| Compound | Symmetry | Method | Remark | Maximum local spin moment [μB] |
|---|---|---|---|---|
| H$_4$FeO$_2$Br$_2$ | No. 12 | DFT (PBEsol) | - | 3.248 |
| UAuP2 | I4/mmm | DFT-LDA | doubtful | 0.000 |